DFT results

optB88-vdW run on RuB (ruthenium monoboride) (space group No. 187) (remark: without LO-TO splitting) finished: highest zone-center phonon = 522 cm-1
r²SCAN run on CdLa2VO6 (space group No. 148) (remark: without LO-TO splitting) finished: highest zone-center phonon = 692 cm-1
BEEF-vdW run on VMn2 (space group No. 139) (remark: without LO-TO splitting) finished: highest zone-center phonon = 333 cm-1
PET-OMat-S (machine-learned potential) run on PtNi5 (space group No. 187) (remark: without LO-TO splitting) finished: highest zone-center phonon = 282 cm-1
GGA-PBEsol run on Ba2ScO3 (space group No. 71), -0.75% [001] uniaxial strain (remark: without LO-TO splitting) finished: highest zone-center phonon = 464 cm-1
r²SCAN run on YAgS2 (space group P-421m) (remark: without LO-TO splitting) finished: highest zone-center phonon = 323 cm-1
LDA run on CuGa4AlTe8 (space group No. 111) (remark: without LO-TO splitting) finished: highest zone-center phonon = 318 cm-1
GGA-PBEsol run on TiRh4Zn2Ge (space group No. 123) (remark: without LO-TO splitting) finished: highest zone-center phonon = 288 cm-1
GGA-PBEsol run on B2NAs (space group No. 115) (remark: without LO-TO splitting) finished: highest zone-center phonon = 836 cm-1
PET-OMat-S (machine-learned potential) run on Pb6HgS6Se (space group No. 160) (remark: doubtful: it relaxed to a cell whose proportions differ from the given one's by over 8%; without LO-TO splitting) finished: highest zone-center phonon = 227 cm-1
r²SCAN run on LaSc5O9 (space group No. 8), -2.4% [010] uniaxial strain (remark: without LO-TO splitting) finished: highest zone-center phonon = 686 cm-1
r²SCAN run on Ga2AlN2As (space group No. 156) (remark: without LO-TO splitting) finished: highest zone-center phonon = 712 cm-1
GGA-PBEsol run on NaAg3SiSe4 (space group No. 215) (remark: without LO-TO splitting) finished: highest zone-center phonon = 365 cm-1
r²SCAN run on CuAgGa2Br8 (space group No. 5), under 3 GPa (remark: without LO-TO splitting) finished: highest zone-center phonon = 284 cm-1
GGA-PBEsol run on TaMoVCrC2 (space group No. 99), +2% [110] uniaxial strain, lateral dimensions fixed (remark: without LO-TO splitting) finished: highest zone-center phonon = 715 cm-1
PET-OMAD-S (machine-learned potential) run on ScZrW4 (space group F-43m) (remark: without LO-TO splitting) finished: highest zone-center phonon = 262 cm-1